First-principles data

PdAu6In [Fmmm] by HSE06 -> near-Fermi-level density of states (DOS, window half-width ≈ 0.4 eV) 0.270 states/eV per atom
Zr4ZnN3 [P63/mmc], neutral Zn-site vacancy, 48-atom cell by r2SCAN -> near-Fermi-level density of states (DOS, window half-width ≈ 0.4 eV) 0.425 states/eV per atom
Zr3N [R-3c], neutral interstitial B, 32-atom cell by r2SCAN -> near-Fermi-level density of states (DOS, window half-width ≈ 0.4 eV) 0.697 states/eV per atom
Ti2Rh [I4/mmm] by r2SCAN+SOC -> near-Fermi-level density of states (DOS, window half-width ≈ 0.4 eV) 0.558 states/eV per atom